Calculated properties

With DFT (PBEsol), we obtain for Pb3P2As4I4 [P3m1] (remark: doubtful: it includes the strain energy of another functional's geometry) an E_form of 0.17 eV atom⁻¹.